Calculated properties

ScTaGe in P4/nmm; r²SCAN; total magnetic moment per atom: 0.2 μ_B/atom
PrZn2Ge2 in I4/mmm; r²SCAN (remark: 4f moments left out); total magnetic moment per atom: 0.0 μ_B/atom
CuFeGaO4 in Imma; r2SCAN+U; total magnetic moment per atom: 0.0 μ_B/atom
ordered CaSe0.75S0.25 in R3m; r2SCAN+rVV10; total magnetic moment per atom: 0.0 μ_B/atom
YAgF4 in P4/mmm; PBE0; total magnetic moment per atom: 0.0 μ_B/atom
La2PtCu3 in Fmmm; r²SCAN; total magnetic moment per atom: 0.0 μ_B/atom
Tb3MoB7 in Cmcm; r²SCAN (remark: 4f moments left out); total magnetic moment per atom: 0.0 μ_B/atom
Ir3Te2Se6 in R-3; r²SCAN; total magnetic moment per atom: 0.0 μ_B/atom
Fe3CrV4O16 in P2/m; r2SCAN+U; total magnetic moment per atom: 0.1 μ_B/atom
MgZnSnO4 in Imma; r2SCAN+rVV10; total magnetic moment per atom: 0.0 μ_B/atom
ordered GaSb0.5P0.5 in I-42d; r²SCAN; total magnetic moment per atom: 0.0 μ_B/atom
AgBiOS in P4/nmm; r2SCAN+rVV10; total magnetic moment per atom: 0.0 μ_B/atom